{"compound": "(111) face of silicon with every top atom singly terminated by hydrogen and a subsequent HF loading of 2.6 nm⁻²", "system": "recoil ejection of Si2HF3 from the surface, 15.97 eV center-of-mass recoil of Si2HF3 along the outward normal, with its Si atom 2.96 Å below the highest atom and 2 Si-Si bonds to the substrate, cell area 1.15 nm², T = 0 K, one trajectory", "method": "r2SCAN molecular dynamics", "force pulling the Si2HF3 fragment back toward the surface at 10.3 fs [eV/Å]": 2.36, "force pulling the Si2HF3 fragment back toward the surface at 20.8 fs [eV/Å]": 3.29, "force pulling the Si2HF3 fragment back toward the surface at 31.3 fs [eV/Å]": 3.28, "force pulling the Si2HF3 fragment back toward the surface at 41.8 fs [eV/Å]": 3.24, "force pulling the Si2HF3 fragment back toward the surface at 55.3 fs [eV/Å]": 1.70, "force pulling the Si2HF3 fragment back toward the surface at 67.3 fs [eV/Å]": 1.57}